First-principles data

1. KNa2Au3SbP (R3m): SCAN hole mass (harmonic mean over directions) 0.186 m_e